Calculated properties

With r2SCAN+U fit to orders, we obtain for AgNiF3 (Pnma) a magnon bandwidth by the fit to orders of 50 meV, a Curie-Weiss temperature by the fit to orders of -201 K, a magnon speed by the fit to orders of 17.4 km/s and a mean-field Néel temperature by the fit to orders of 194 K.
Calculations on Mn2PdF6 (P42/mnm) with r2SCAN+U fit to orders yield a magnon bandwidth by the fit to orders of 77 meV, a Curie-Weiss temperature by the fit to orders of -190 K, a magnon speed by the fit to orders of 3.6 km/s and a mean-field Néel temperature by the fit to orders of 232 K.
Calculations on Li5Ni2O2F5 (I4/mmm, no. 139) with r2SCAN+U fit to orders yield a magnon bandwidth by the fit to orders of 93 meV, a Curie-Weiss temperature by the fit to orders of -281 K, a magnon speed by the fit to orders of 38.1 km/s and a mean-field Néel temperature by the fit to orders of 343 K.
With r2SCAN+U fit to orders, we obtain for RbFeF4 (P4/mmm, no. 123) a magnon bandwidth by the fit to orders of 46 meV, a Curie-Weiss temperature by the fit to orders of -465 K, a magnon speed by the fit to orders of 18.8 km/s and a mean-field Néel temperature by the fit to orders of 444 K.
Calculations on Rb2NiFeCl6 (P4/mmm, no. 123) with r2SCAN+U+rVV10 fit to orders yield a magnon bandwidth by the fit to orders of 121 meV, a Curie-Weiss temperature by the fit to orders of -349 K and a magnon speed by the fit to orders of 22.9 km/s.
Calculations on Fe2ScF9 (P-3m1) with r2SCAN+U fit to orders yield a magnon bandwidth by the fit to orders of 35 meV, a Curie-Weiss temperature by the fit to orders of -335 K and a magnon speed by the fit to orders of 11.9 km/s.
With r2SCAN+U fit to orders, we obtain for MgNi3O4 (Pm-3m, no. 221) a magnon bandwidth by the fit to orders of 127 meV, a Curie-Weiss temperature by the fit to orders of -463 K, a magnon speed by the fit to orders of 44.1 km/s and a mean-field Néel temperature by the fit to orders of 476 K.
Calculations on Ni3MnO4 (Pm-3m, no. 221) with r2SCAN+U fit to orders yield a magnon bandwidth by the fit to orders of 111 meV, a Curie-Weiss temperature by the fit to orders of -237 K and a mean-field Néel temperature by the fit to orders of 406 K.